Simulation summary

| formula | system | method | remark | thermochemical threshold energy at 0 K [eV] |
|---|---|---|---|---|
| gas-phase DI channel e⁻ + FeH₂(CO)₄ → 2e⁻ + FeH(CO)₄⁺ + H | - | PBE0-D3(BJ)//ωB97X-D3(BJ) | not checked against measurements | 10.71 |
| the gas-phase ion-pair formation e⁻ + 1,4-C6H4(NH2)2 → C6H6N⁺ (SMILES Nc1cc[c]cc1) + NH2⁻ + e⁻ | parent molecule: 1,4-diaminobenzene | r2SCAN-D4//ωB97X-D3(BJ) | not checked against measurements | 11.06 |
| the gas-phase dissociative electron attachment e⁻ + ZnMe(nPr) → ZnMe⁻ + nPr | - | CCSD(T)//ωB97X-D3(BJ) | not checked against measurements | 2.21 |
| the gas-phase ion-pair formation e⁻ + Ir(acac)(CO) → Ir(acac)⁻ + CO⁺ + e⁻ | acac: acetylacetonato | r2SCAN-D4//ωB97X-D3(BJ) | not checked against measurements; a ground state's spin is unsure | 16.53 |
| gas-phase ion-pair formation e⁻ + HNMe2 → NMe2⁺ + H⁻ + e⁻ | parent molecule: dimethylamine | B2GP-PLYP-D3(BJ)//ωB97X-D3(BJ) | not checked against measurements; a ground state's spin is unsure; the ion is taken intact, though it has a lower isomer | 12.17 |
| ion-pair production in the gas phase (e + GaCl(OH₂) → Ga(OH₂)⁺ + Cl⁻ + e) | - | ωB97M-V//ωB97X-D3(BJ) | not checked against measurements | 6.35 |
| gas-phase dissociative electron attachment e⁻ + cyclopentanone → C5H7O⁻ (SMILES O=C1[CH]CCC1) + H | - | CCSD(T)//ωB97X-D3(BJ) | not checked against measurements | 2.30 |
| the gas-phase ion-pair formation e⁻ + WFCl → WCl⁺ + F⁻ + e⁻ | - | PBE0-D3(BJ)//ωB97X-D3(BJ) | not checked against measurements; a ground state's spin is unsure | 10.40 |
| gas-phase ion-pair formation e⁻ + AlH2(OtBu) → AlH(OtBu)⁺ (rearranged) + H⁻ + e⁻ | - | PBE0-D3(BJ)//ωB97X-D3(BJ) | not checked against measurements | 9.41 |
| gas-phase dissociative ionization e⁻ + GaBr3(thf) → GaBr3 + THF⁺ + 2 e⁻ | thf: tetrahydrofuran | PBE0-D3(BJ)//ωB97X-D3(BJ) | not checked against measurements | 10.14 |
| the gas-phase dissociative ionization e⁻ + TeH(NEtMe) → TeH⁺ + NEtMe + 2 e⁻ | - | PBE0-D3(BJ)//ωB97X-D3(BJ) | not checked against measurements | 10.63 |
| gas-phase ion-pair formation e⁻ + AlCl2(NMe2) → AlCl2⁻ + NMe2⁺ + e⁻ | - | PBE0-D3(BJ)//ωB97X-D3(BJ) | not checked against measurements; a ground state's spin is unsure; the ion is taken intact, though it has a lower isomer | 10.24 |
| gas-phase DI channel e⁻ + ZrH₃ → 2e⁻ + ZrH₂⁺ + H | - | PBE0-D3(BJ)//ωB97X-D3(BJ) | not checked against measurements | 9.98 |
| the gas-phase dissociative electron attachment e⁻ + Pt(CO)3(PH3) → Pt(CO)3⁻ + PH3 | - | B2GP-PLYP-D3(BJ)//ωB97X-D3(BJ) | not checked against measurements | -0.50 |
| the gas-phase dissociative ionization e⁻ + MoO2Cl2(AsH3) → MoO2Cl2⁺ + AsH3 + 2 e⁻ | - | B2GP-PLYP-D3(BJ)//ωB97X-D3(BJ) | not checked against measurements | 12.18 |
| gas-phase dissociative electron attachment e⁻ + MnMe2 → MnMe⁻ + CH3 | - | CCSD(T)//ωB97X-D3(BJ) | not checked against measurements | 1.87 |
| electron-attachment-induced dissociation of gaseous BiS into Bi⁻ and a neutral sulfur atom | - | CCSD(T)//ωB97X-D3(BJ) | not checked against measurements | 2.13 |
| process SiHFBrI(g) + e⁻ → SiHBrI(g) + F⁺(g) + 2e⁻ | - | PBE0-D3(BJ)//ωB97X-D3(BJ) | not checked against measurements | 23.56 |
| dissociative electron ionisation of an isolated B(SiH₃)₂ molecule into B(SiH₃)⁺, neutral SiH₃ and 2 outgoing electrons | - | B2GP-PLYP-D3(BJ)//ωB97X-D3(BJ) | not checked against measurements | 11.44 |
| process SbBr₂(NH₂)(g) + e⁻ → SbBr(NH₂)(g) + Br⁺(g) + 2e⁻ | - | PBE0-D3(BJ)//ωB97X-D3(BJ) | not checked against measurements | 14.65 |
| gas-phase dissociative ionization e⁻ + SiF4(NHMe2) → SiF4 + HNMe2⁺ + 2 e⁻ | - | PBE0-D3(BJ)//ωB97X-D3(BJ) | not checked against measurements | 8.57 |
| gas-phase dissociative electron attachment e⁻ + SiCl3(NHtBu) → SiCl3 + NHtBu⁻ | - | B2GP-PLYP-D3(BJ)//ωB97X-D3(BJ) | not checked against measurements | 3.75 |
| gas-phase dissociative ionization e⁻ + ScH(OMe)2 → Sc(OMe)2 + H⁺ + 2 e⁻ | - | r2SCAN-D4//ωB97X-D3(BJ) | not checked against measurements | 16.56 |
| dissociative electron ionisation of an isolated Si(NCO)₃ molecule into Si(NCO)₂⁺, neutral NCO and 2 outgoing electrons | - | B2GP-PLYP-D3(BJ)//ωB97X-D3(BJ) | not checked against measurements | 12.44 |